formula & symmetry & theory & m$_{e}$* [m_0] \\
\hline
rhombohedral CuCNTe & R3m & DFT (r2SCAN) & 0.67 \\
monoclinic Cd$_{2}$Zn$_{2}$SeTe$_{3}$ & C2 & DFT (r2SCAN) & 0.10 \\
tetragonal InCu$_{2}$BSe$_{4}$ & I$\bar{4}$ & DFT (PBEsol) & 0.08 \\
Mg3Zn3S4Te2 & P3m1 & hybrid DFT (HSE06) & 0.21 \\